GeMnNa2O4 (space group Pc) by r2SCAN+U and HSE06 (remark: signs depend on the cell's orientation) → piezoelectric strain tensor component d11 -17.7 pC/N, piezoelectric strain tensor component d12 3.4 pC/N, piezoelectric strain tensor component d13 11.7 pC/N, piezoelectric strain tensor component d15 0.1 pC/N, piezoelectric strain tensor component d24 0.2 pC/N, piezoelectric strain tensor component d26 13.8 pC/N